Computed values

Task: estimate the MACE-MPA-0 (machine-learned potential) result for AlInSb2 [P-4m2, No. 115] (ε_biax = -1.5% in the (001) plane).
Answer: volume 32.4 Å³/atom

Task: estimate the LDA result for NbSi2C3 [P3m1] (-1.2% biaxial strain in the (11-20) plane).
Answer: volume 11.2 Å³/atom